1. Mo₅ZrN₆ in C2/m, #12: AM05 density of electronic states g(E) within roughly 0.4 eV on either side of the Fermi level 0.439 states/eV per atom
2. Cd₂Be in Amm2, #38: PET-MAD-S 1.6 (machine-learned potential) bulk modulus K 56 GPa
3. Ba4PbSn5O15 in P4/mmm, +6.75% shear strain between [100] and [001]: r²SCAN mean NN distance 2.211 Å, d_min(Ba–first shell) 2.828 Å, longest Ba bond length in the first coordination shell 3.021 Å
4. hcp Ir in P63/mmc: MACE-MPA-0 (machine-learned potential) (remark: without LO-TO splitting) highest-frequency Γ mode without LO–TO splitting 178 cm-1
5. Sr₂BaCl₆ in P6̄, #174, biaxially strained by -4.5% in the (0001) plane: GGA-PBEsol reciprocal of the direction-averaged inverse hole effective mass 1.179 m_0, ΔE vs. the undeformed cell 27.06 meV/atom, ⟨σ∥⟩ (tension positive) -3.910 GPa
6. Ru₃YSi₂ in P6/mmm, #191, biaxially strained by -2% in the (0001) plane: GGA-PBE calculated band gap 0.00 eV
7. CdI2-type manganese(II) iodide, at 4 GPa: rev-vdW-DF2 (remark: not the ground state) max. atomic spin moment ms 4.291 μ_B; vs measured: MnI2 (hexagonal, P-3m1) at ambient pressure: ordered moment = 4.6 μB (for Mn, neutron diffraction)
8. Co₆TaTi in P4/mmm, #123: PET-OMat-S (machine-learned potential) softest optical mode frequency at q = 0 (negative if unstable) 138.7 cm-1
9. AlInSeTe in P3m1, #156: rev-vdW-DF2 CBM effective mass 0.11 m_0
10. Al₂InP₂N in P3m1, #156: GGA-PBE cell volume per atom 19.1 Å³/atom
11. NiPdCoSi₆ in Imm2, #44, +1.6% [010] uniaxial strain: GGA-PBEsol density of electronic states g(E) within roughly 0.2 eV on either side of the Fermi level 0.183 states/eV per atom, ΔE vs. the undeformed cell 1.027 meV/atom, stress along the uniaxial loading direction (positive for tension) 1.539 GPa
12. AuInS₃ in C2/c, #15, biaxially strained by -2.4% in the (100) plane: HSE06@PBE calculated minimum direct energy gap 1.417 eV
13. Hf2CN in C2, +1.5% biaxial strain in the (001) plane: GGA-PBE longest C bond length in the first coordination shell 2.322 Å, εzz (z normal to the (001) plane) -0.837 %
14. KMgNiO6I in P312, +3.6% biaxial strain in the (0001) plane, other dimensions held: GGA-PBEsol magnetic moment 0.20 μB/atom
15. Al₈Co₄Sc in I4/mmm, #139: PET-OMat-S (machine-learned potential) bulk modulus K 128 GPa
16. AlBNAs in P6̄m2, #187: PET-OMat-S+D3(BJ) (machine-learned potential) cell volume per atom 15.4 Å³/atom
17. MoTaC₂ in P4/mmm, #123: GGA-PBEsol Debye temperature from elastic wave velocities 641.4 K
18. VFeNaF₆ in P321, #150: r²SCAN max. atomic spin moment ms 3.770 μ_B
19. Fe₃CrO₆ in R3, #146, biaxially strained by -1% in the (0001) plane: GGA-PBE εzz (z normal to the (0001) plane) 0.913 %
20. Ga₂AlInP₄ in Cm, #8: GGA-PBE calculated band gap 1.23 eV
21. RuVN₂ in P6̄, #174, constrained to the TaRuN₂ lattice: GGA-PBEsol mean NN distance 2.014 Å, ⟨dNN⟩ (V site, 6-fold coordination) 2.134 Å
22. ZnCuRh4O8 in F-43m, -3.6% biaxial strain in the (111) plane: PET-OMAD-S (machine-learned potential) ΔE vs. the undeformed cell 17.40 meV/atom, ⟨σ∥⟩ (tension positive) -7.413 GPa
23. Al₆Zr₁₀O in P3̄1m, #162, biaxially strained by -2.4% in the (112̄0) plane: PET-MAD-S 1.6 (machine-learned potential) ΔE vs. the undeformed cell 12.29 meV/atom, ⟨σ∥⟩ (tension positive) -4.231 GPa
24. Cu₂CaSrO₄ in P4/mmm, #123, biaxially strained by -2% in the (110) plane: AM05 cell volume per atom 12.0 Å³/atom